Simulation summary

Q: What does DFT (PBE) give for WGeSiO₆ [P2]?
A: The theoretical electronic band gap is 3.14 eV.